Simulation summary

Compound & Symmetry & Theory & Remark & Magnetic moment per atom [μ_B/atom] \\
\hline
Ga$_{12}$BaO$_{19}$ & P6$_{3}$mc, #186 & HSE06 & - & 0.0 \\
KNaAg2GeS4 & F222 & r2SCAN+rVV10 & - & 0.0 \\
BaIr3Ga2 & P6/mmm & r2SCAN & - & 0.0 \\
CrFeY$_{2}$O$_{6}$ & P2$_{1}$/c, #14 & r2SCANh & - & 0.0 \\
CdBi$_{7}$Ge$_{8}$Te$_{20}$ & P3m1, #156 & r2SCAN+D4 & - & 0.0 \\
Ba2TbSbO6 & Fm-3m & r2SCAN & 4f moments left out & 0.0 \\
AlIr$_{3}$Y$_{3}$ & Cmcm, #63 & r2SCAN & - & 0.0 \\
NbNaO$_{2}$ & P6$_{3}$/mmc, #194 & r2SCAN & - & 0.0 \\
LaTaO4 & Pbca & HSEsol & - & 0.0 \\
ordered Hf$_{0.5}$Zr$_{0.5}$N & P4/mmm, #123 & r2SCAN & - & 0.0 \\
TiSCl & Pmmn & r2SCAN+rVV10 & - & 0.0 \\
Sn$_{3}$Cu$_{2}$Pr$_{2}$ & Cmcm, #63 & r2SCAN+rVV10 & 4f moments left out & 0.0 \\